ordered Sr₀.₅Ca₀.₅O (space group R3̄m) / GW (G0W0@r²SCAN) / calculated least direct gap 6.16 eV / quasiparticle weight at valence top 0.77 / quasiparticle weight at conduction bottom 0.85 / calculated band gap with spin-orbit coupling 5.87 eV / calculated least direct gap with spin-orbit coupling 6.15 eV